DFT results

Calculations on C11b TaNi2 with DFT (r2SCAN) yield an elastic tensor component C11 of 302 GPa, an elastic tensor component C12 of 235 GPa, an elastic tensor component C13 of 155 GPa, an elastic tensor component C33 of 418 GPa, an elastic tensor component C44 of 89.8 GPa and an elastic tensor component C66 of 151 GPa.

With DFT (r2SCAN), we obtain for LaMgPd2Zn (I-4m2) an elastic tensor component C11 of 102 GPa, an elastic tensor component C12 of 70.4 GPa, an elastic tensor component C13 of 75.6 GPa, an elastic tensor component C33 of 120 GPa, an elastic tensor component C44 of 20.6 GPa and an elastic tensor component C66 of 21.3 GPa.

Calculations on Cu2CdSnSeS3 (Cm) with DFT (r2SCAN) yield an elastic tensor component C44 of 32.9 GPa, an elastic tensor component C55 of 33.3 GPa, an elastic tensor component C66 of 14.3 GPa, an elastic tensor component C15 of -0.4 GPa, an elastic tensor component C25 of 0.5 GPa and an elastic tensor component C35 of 0.2 GPa.

With DFT (r2SCAN), we obtain for Hf5BN4 (I4/m) an elastic tensor component C11 of 512 GPa, an elastic tensor component C12 of 129 GPa, an elastic tensor component C13 of 114 GPa, an elastic tensor component C33 of 559 GPa, an elastic tensor component C44 of 165 GPa and an elastic tensor component C66 of 173 GPa.

Calculations on Ba2Ir2Al3 (C2/m) with DFT (r2SCAN) yield an elastic tensor component C46 of 5.7 GPa.

Calculations on CdAl2Cl8 (Pc) with r2SCAN+rVV10 yield an elastic tensor component C11 of 33.1 GPa, an elastic tensor component C12 of 8.8 GPa, an elastic tensor component C13 of 9.6 GPa, an elastic tensor component C22 of 17.1 GPa, an elastic tensor component C23 of 8.5 GPa and an elastic tensor component C33 of 25.7 GPa.

With DFT (r2SCAN), we obtain for AgAu6Zn2 (C2/m) an elastic tensor component C46 of 6.6 GPa.

With DFT (r2SCAN), we obtain for CaZr4O9 (C2/m) an elastic tensor component C46 of -12.6 GPa.

Calculations on X1-lanthanum oxyorthosilicate with DFT (r2SCAN) yield an elastic tensor component C44 of 67.8 GPa, an elastic tensor component C55 of 64.7 GPa, an elastic tensor component C66 of 60.6 GPa, an elastic tensor component C15 of -7.9 GPa, an elastic tensor component C25 of 16.2 GPa and an elastic tensor component C35 of -1.4 GPa.

With DFT (r2SCAN), we obtain for Sc3MgZn8 (R3m) an elastic tensor component C11 of 160 GPa, an elastic tensor component C12 of 54.2 GPa, an elastic tensor component C13 of 47.8 GPa, an elastic tensor component C33 of 167 GPa, an elastic tensor component C44 of 49.4 GPa and an elastic tensor component C14 of -9.9 GPa.

With DFT (r2SCAN), we obtain for Y4Sn2Sb (I-42d) an elastic tensor component C11 of 124 GPa, an elastic tensor component C12 of 40.9 GPa, an elastic tensor component C13 of 33.7 GPa, an elastic tensor component C33 of 124 GPa, an elastic tensor component C44 of 28.6 GPa and an elastic tensor component C66 of 31.5 GPa.

With r2SCAN+rVV10, we obtain for C10H14N2O2S (P-1) an elastic tensor component C44 of 4.5 GPa, an elastic tensor component C55 of 3.4 GPa, an elastic tensor component C66 of 3.0 GPa, an elastic tensor component C14 of -0.9 GPa, an elastic tensor component C15 of -2.0 GPa and an elastic tensor component C16 of 0.3 GPa.

With DFT (r2SCAN), we obtain for Ca2CoRhSn4 (Amm2) an elastic tensor component C11 of 110 GPa, an elastic tensor component C12 of 73.2 GPa, an elastic tensor component C13 of 32.4 GPa, an elastic tensor component C22 of 126 GPa, an elastic tensor component C23 of 28.6 GPa and an elastic tensor component C33 of 91.7 GPa.

With r2SCAN+rVV10, we obtain for Ba2In2SnBi4 (C2/m) an elastic tensor component C46 of 3.6 GPa.

Calculations on Ba6PdPt2Ag (R3) with DFT (r2SCAN) yield an elastic tensor component C15 of -0.9 GPa.

With DFT (r2SCAN), we obtain for Hf7N8 (P-1) an elastic tensor component C45 of 16.9 GPa, an elastic tensor component C46 of -6.5 GPa and an elastic tensor component C56 of 4.9 GPa.

With DFT (r2SCAN), we obtain for Hf2MnAg (P4/mmm) an elastic tensor component C11 of 246 GPa, an elastic tensor component C12 of 68.5 GPa, an elastic tensor component C13 of 115 GPa, an elastic tensor component C33 of 162 GPa, an elastic tensor component C44 of 59.5 GPa and an elastic tensor component C66 of 30.2 GPa.

Calculations on Ca13Al14 (C2/m) with DFT (r2SCAN) yield an elastic tensor component C46 of 3.8 GPa.

With DFT (r2SCAN), we obtain for Nb5Ru6Pt (Immm) an elastic tensor component C44 of 87.8 GPa, an elastic tensor component C55 of 111 GPa and an elastic tensor component C66 of 75.0 GPa.

Calculations on C14H10N4 (P-1) with r2SCAN+rVV10 yield an elastic tensor component C24 of -0.9 GPa, an elastic tensor component C25 of 0.6 GPa, an elastic tensor component C26 of 0.9 GPa, an elastic tensor component C34 of 5.8 GPa, an elastic tensor component C35 of 21.4 GPa and an elastic tensor component C36 of -2.4 GPa.

With DFT (r2SCAN), we obtain for MgZr5Co6 (Immm) an elastic tensor component C11 of 227 GPa, an elastic tensor component C12 of 76.2 GPa, an elastic tensor component C13 of 85.1 GPa, an elastic tensor component C22 of 229 GPa, an elastic tensor component C23 of 78.7 GPa and an elastic tensor component C33 of 224 GPa.

With DFT (r2SCAN), we obtain for Li3In2 (R-3m) an elastic tensor component C11 of 86.5 GPa, an elastic tensor component C12 of 16.5 GPa, an elastic tensor component C13 of 5.1 GPa, an elastic tensor component C33 of 81.6 GPa, an elastic tensor component C44 of 22.5 GPa and an elastic tensor component C14 of -16.4 GPa.

With DFT (r2SCAN), we obtain for ScRuB4 (Cmmm) an elastic tensor component C44 of 178 GPa, an elastic tensor component C55 of 161 GPa and an elastic tensor component C66 of 187 GPa.

With r2SCAN+rVV10, we obtain for C8H20Br2CoO6 (P-1) an elastic tensor component C11 of 27.9 GPa, an elastic tensor component C12 of 14.3 GPa, an elastic tensor component C13 of 8.9 GPa, an elastic tensor component C22 of 41.2 GPa, an elastic tensor component C23 of 8.2 GPa and an elastic tensor component C33 of 22.8 GPa.

Calculations on RhS4 (P21/c) with r2SCAN+rVV10 yield an elastic tensor component C44 of 40.2 GPa, an elastic tensor component C55 of 6.2 GPa, an elastic tensor component C66 of 3.2 GPa, an elastic tensor component C15 of -2.5 GPa, an elastic tensor component C25 of 1.3 GPa and an elastic tensor component C35 of -1.0 GPa.

With r2SCAN+U, we obtain for NbWO4 (Cmmm) an elastic tensor component C44 of 43.0 GPa, an elastic tensor component C55 of 135 GPa and an elastic tensor component C66 of 15.4 GPa.

Calculations on KGaSb4 (Pnma) with r2SCAN+rVV10 yield an elastic tensor component C11 of 38.1 GPa, an elastic tensor component C12 of 18.0 GPa, an elastic tensor component C13 of 12.9 GPa, an elastic tensor component C22 of 76.4 GPa, an elastic tensor component C23 of 12.6 GPa and an elastic tensor component C33 of 44.0 GPa.

Calculations on Pd6AuSn (P4/mmm) with DFT (r2SCAN) yield an elastic tensor component C11 of 196 GPa, an elastic tensor component C12 of 156 GPa, an elastic tensor component C13 of 159 GPa, an elastic tensor component C33 of 204 GPa, an elastic tensor component C44 of 70.7 GPa and an elastic tensor component C66 of 51.8 GPa.

With DFT (r2SCAN), we obtain for InRh4Se8 (F-43m) an elastic tensor component C11 of 78.8 GPa, an elastic tensor component C12 of 58.0 GPa and an elastic tensor component C44 of 14.6 GPa.

With DFT (r2SCAN), we obtain for ScAlCr2S6 (R3) an elastic tensor component C15 of -5.7 GPa.

With r2SCAN+U, we obtain for Mg4Mo2O9 (C2/c) an elastic tensor component C11 of 294 GPa, an elastic tensor component C12 of 117 GPa, an elastic tensor component C13 of 93.0 GPa, an elastic tensor component C22 of 268 GPa, an elastic tensor component C23 of 86.3 GPa and an elastic tensor component C33 of 255 GPa.

With DFT (r2SCAN), we obtain for HfTiCSe (P-6m2) an elastic tensor component C11 of 308 GPa, an elastic tensor component C12 of 89.0 GPa, an elastic tensor component C13 of 94.3 GPa, an elastic tensor component C33 of 330 GPa and an elastic tensor component C44 of 135 GPa.